Simulation summary

anosovite-type tantalum(V) nitride, Ba_Ta, 4c Wyckoff site, 6 N neighbors, mean distance 2.08 Å; HSE06 (remark: a further charge may be stable); maximum stable charge state 1 e; minimum stable charge state -3 e
MgZn7Se8 [F-43m], F on Se's site, an ordered alloy, on the 16e site with 3 Zn + 1 Mg neighbours at a mean 2.47 Å; DD-RSH-CAM (remark: this method missed its lab check); maximum stable charge state 1 e; minimum stable charge state -1 e
ordered Ga₀.₈₇₅Al₀.₁₂₅As [F4̄3m, no. 216], Fe_Al, ordered alloy; HSE06 (remark: this method missed its lab check); maximum stable charge state 0.00 e; minimum stable charge state -1 e
zinc-blende ZnS [F4̄3m, no. 216], Bi_Zn; r2SCAN with HSE06 band edges (remark: a further charge may be stable); maximum stable charge state 1 e; minimum stable charge state -1 e
InAlP2 [P-4m2], interstitial Mg; DD-RSH-CAM (remark: a further charge may be stable; a lower state may be missing; this method missed its lab check); maximum stable charge state 2 e
ordered Mg₀.₅Zn₀.₅Se [P4̄m2, no. 115], Naᵢ, ordered alloy; HSE06 (remark: a lower state may be missing; this method missed its lab check); maximum stable charge state 1 e; minimum stable charge state 0.00 e
ordered Ga₀.₇₅Al₀.₂₅P [P4̄3m, no. 215], Mgᵢ, ordered alloy; r2SCAN with HSE06 band edges (remark: a further charge may be stable; a lower state may be missing); maximum stable charge state 2 e; minimum stable charge state 0.00 e
zinc-blende gallium phosphide [F4̄3m, no. 216], Bi_Ga; HSE06; maximum stable charge state 2 e; minimum stable charge state 0.00 e